{"formula": "rutile NiF2", "sg": "P42/mnm", "xc": "rev-vdW-DF2", "spin moment of Ni [μB]": 1.59, "lab value": "ordered moment 2 μB (rutile, for Ni)"}
{"formula": "NiBaF4", "sg": "Cmc21", "xc": "PBE+D3", "spin moment of Ni [μB]": 1.58, "lab value": "ordered moment 1.96 μB (orthorhombic, for Ni, 4.2 K)"}